Calculated properties

Formula & Symmetry & Case & Method & Remark & Result \\
\hline
ruthenium(0001) carrying a quarter monolayer of oxygen in hcp hollows, (2×2) & - & band of the rock of CH2 bonded to C and two Ru (one mode per cell) at the reacting site after the step ZnEt2 → ZnEt* + Et*, cell area 1.0 nm² & r²SCAN+rVV10 & such values missed their lab check in r2SCAN+rVV10; the product may have lower forms & harmonic wavenumber 533 cm-1; harmonic wavenumber with D in place of H 406 cm-1 \\
amorphous mixed oxide of indium, gallium and zinc in the atomic proportions 10:1:1 & - & In atom (bonded to 5 O at 2.11 to 2.21 Å), pristine, quenched model 7 & LAK on r²SCAN geometries & such values missed their lab check, which had only other elements; a learned potential made the glass & quadrupole coupling C_Q of ¹¹⁵In 187 MHz \\
metathesis reaction AlH(CH$_3$)$_2$ + GeH$_4$ → AlH$_2$(CH$_3$) + GeH$_3$CH$_3$ in the gas phase & - & - & ωB97M-V//ωB97X-D3(BJ) & not checked against measurements & reaction enthalpy at 298 K 17.5 kJ/mol; Gibbs energy of reaction at 100 °C and 1 bar 15.5 kJ/mol; Gibbs energy of reaction at 200 °C and 1 bar 14.5 kJ/mol; Gibbs energy of reaction at 300 °C and 1 bar 13.5 kJ/mol; Gibbs energy of reaction at 400 °C and 1 bar 12.5 kJ/mol \\
Ir (iridium) & Fm$\bar{3}$m, No. 225 & Mo randomly substituted for Ir, c = 5.8/100 per lattice site & GGA-PBEsol & - & shortest distance from Mo to the nearest Mo 2.77 Å; shortest distance from Mo to the nearest Ir 2.65 Å; shortest distance from Ir to the nearest Ir 2.66 Å \\
free-standing HfO$_2$ slab (parent phase: polar orthorhombic Pca21, orientation: (101), cation layers: 8) & - & polar direction c, strained -1.5% along both in-plane directions, no surface passivation & r²SCAN on r²SCAN+rVV10 geometries & not checked against measurements; it may have no barrier to the lower form; only metastable & vacuum level at the polarization's positive face minus that at its negative face -2.88 eV \\
Al3Zr & I4/mmm & free-standing 0.96 nm diameter [110] nanowire, D023 structure, 24 atoms per repeat, as Al18Zr6 & PBEsol + non-self-consistent spin-orbit coupling on rescaled r²SCAN geometries & functionals differ widely on its moments & density of states at the Fermi level 0.905 states/(eV atom) \\
3C-SiC & F-43m & B on C's site next to B on Si's site, 3C polytype, charge -1, C3v symmetry, local vibrational mode: the 2nd highest of 2, 2-fold degenerate, in a phonon gap & r²SCAN & its lab check passed, but had no case like this & isotope shift of the harmonic wavenumber (¹⁰B in place of ¹¹B at both of the defect's B) 5.3 cm-1 \\
amorphous Si$_{40}$O$_{70}$ cell representing SiOₓ at x = 1.75 & - & reaction Si-Si + NH3 → Si-NH2 + H-Si of one molecule with one Si-Si bond, lowest obtained in a survey of bonds of the same type & r²SCAN+rVV10 & this method missed its lab check on reaction energies; the glass is a bond-switching model & reaction energy (from the free gas and the empty glass, negative if favourable) -0.93 eV \\